Calculations on antimony on the silicon site in 3C-carborundum (charge +1, no free-carrier scattering, 1e20 defects/cm³) with HSE06 (partly with r2SCAN force constants) + T-matrix and Boltzmann transport (remark: the same calculation in r2SCAN missed its lab check on dopants that give free carriers; the defect's scattering is probably a little low; may not be converged in the phonon mesh; from a small supercell, whose images affect the defect strongly) yield a phonon thermal conductivity at 300 K with defect-induced force-constant changes but no mass difference of 444 W/m-K.
Calculations on nitrogen on the oxygen site in magnesium monoxide (neutral, 1 unpaired electron, 1e20 defects/cm³) with PBEsol (partly with r2SCAN force constants) + T-matrix and Boltzmann transport (remark: the same calculation in r2SCAN missed its lab check; leaves out scattering by the defect's spin or reorientation; the change in the bonds probably reaches beyond the atoms calculated; sensitive to a small gap between the defect's levels) yield a lattice thermal conductivity κL at 300 K in the mass-only approximation for defect scattering of 54.1 W/m-K and a phonon thermal conductivity at 300 K with defect-induced force-constant changes but no mass difference of 45.7 W/m-K.